| compound | space group | theory | remark | magnetization M [μB/atom] |
|---|---|---|---|---|
| monoclinic CoLiBr$_{2}$F | P2$_{1}$/m, #11 | r2SCAN+U | the magnetic order is undecided | 0.30 |
| Ca2MnTaO6 | P21/c | DFT-r2SCAN | - | 0.00 |
| cubic ThSb (thorium antimonide) | Pm-3m, #221 | DFT-r2SCAN | the magnetic order is undecided | 0.35 |
| orthorhombic ZnGeN$_{2}$ | Pmc2$_{1}$, #26 | DFT-r2SCAN | - | 0.00 |
| tetragonal Mn$_{3}$CuAl$_{2}$Ge$_{2}$ (manganese copper aluminum germanide) | P-4m2, #115 | DFT-r2SCAN | - | 0.43 |
| orthorhombic BaPoO$_{3}$ | Imma, #74 | DFT-r2SCAN | - | 0.00 |
| monoclinic YGaB$_{2}$O$_{6}$ | C2, #5 | r2SCAN+rVV10 | - | 0.00 |
| NiGa3O3 | C2/m | DFT-r2SCAN | - | 0.00 |
| rhombohedral AlMoO$_{7}$P | R3, #146 | r2SCAN+rVV10 | - | 0.00 |
| orthorhombic Fe$_{4}$PbTeO$_{9}$ | Pmc2$_{1}$, #26 | DFT-r2SCAN | - | 0.00 |
| tetragonal Ti$_{5}$GeSb$_{2}$ | I4/mcm, #140 | DFT-r2SCAN | - | 0.00 |
| Cu2MgGeSe4 | I-4 | r2SCAN+rVV10 | - | 0.00 |
| trigonal CaCuNiTe$_{3}$ (calcium copper nickel telluride) | P3, #143 | DFT-r2SCAN | - | 0.03 |
| hexagonal TcAu$_{2}$Tl$_{5}$ intermetallic | P-6, #174 | DFT-r2SCAN | - | 0.00 |
| monoclinic MnTiTe$_{2}$ (manganese titanium telluride) | Pc, #7 | r2SCAN+rVV10 | - | 0.00 |
| tetragonal Be$_{4}$As$_{2}$Te | P4$_{2}$/nmc, #137 | r2SCAN+rVV10 | - | 0.00 |
| orthorhombic Fe$_{2}$GaIrO$_{6}$ (iron gallium iridium oxide) | Ibca, #73 | r2SCAN+U | - | 0.00 |
| orthorhombic BiSn$_{2}$InLiCs$_{3}$ | P2$_{1}$2$_{1}$2$_{1}$, #19 | HSEsol | - | 0.00 |
| rhombohedral Ba$_{3}$B$_{2}$Te$_{6}$ | R-3c, #167 | DFT-r2SCAN | - | 0.00 |
| orthorhombic ScMnB$_{4}$ (scandium manganese boride) | Pbam, #55 | DFT-r2SCAN | - | 0.00 |
| cubic Ti$_{8}$ReFe$_{7}$ intermetallic | Pm-3m, #221 | DFT-r2SCAN | - | 0.00 |
| tetragonal Hf$_{2}$MnIn intermetallic | P4/mmm, #123 | DFT-r2SCAN | - | 0.00 |
| hexagonal Al$_{2}$HfSe$_{5}$ (aluminum hafnium selenide) | P6$_{3}$mc, #186 | r2SCAN+rVV10 | - | 0.00 |
| Yb2MoN4 | Fd-3m | DFT-r2SCAN | - | 0.00 |